Calculated properties

Formula & Case & Method & Remark & Vertical ionization energy from occupied level 13 (counted from the HOMO, degenerate levels as one) [eV] & Vertical ionization energy from occupied level 14 (counted from the HOMO, degenerate levels as one) [eV] & Vertical ionization energy from occupied level 15 (counted from the HOMO, degenerate levels as one) [eV] & Vertical ionization energy from occupied level 16 (counted from the HOMO, degenerate levels as one) [eV] & Vertical ionization energy from occupied level 17 (counted from the HOMO, degenerate levels as one) [eV] & Vertical ionization energy from occupied level 18 (counted from the HOMO, degenerate levels as one) [eV] \\
\hline
gaseous Ti(OMe)3(OSiMe3) & name: trimethoxo(trimethylsiloxo)titanium & G0W0@ωB97X-D3(BJ)//ωB97X-D3(BJ) & not checked against measurements & 15.5 & 15.5 & 15.9 & 21.9 & 21.9 & 22.7 \\
gaseous SiCl3(NH3) & name: amminetrichlorosilicon & G0W0@ωB97X-D3(BJ)//ωB97X-D3(BJ) & not checked against measurements & 14.4 & 16.8 & 17.2 & 18.1 & 24.7 & 25.7 \\